Simulation summary

* O at the Σ5 (210)[001] symmetric tilt grain boundary in fcc Rh, solute concentration per unit boundary area: 1.24 nm⁻²: RPBE (remark: the same calculation in r2SCAN missed its lab check) impurity segregation energy at its preferred segregation site, relative to its preferred site in bulk rhodium (negative if bound) -1.38 eV